Computed values

Na3Ni3AsO8 in P-1; r2SCAN+U; other spins edge below the valence band top: 0.95 eV; other spins edge above the conduction band bottom: 1.71 eV
MnScO3 in P21/c; r2SCAN+U; other spins edge below the valence band top: 1.60 eV; other spins edge above the conduction band bottom: 1.66 eV
N$_6$NpU$_2$ in C2/m; DFT-r2SCAN; other spins edge below the valence band top: 0.57 eV; other spins edge above the conduction band bottom: 0.37 eV
Sr3V5S11 in C2/c; DFT-r2SCAN; other spins edge below the valence band top: 0.31 eV; other spins edge above the conduction band bottom: 0.09 eV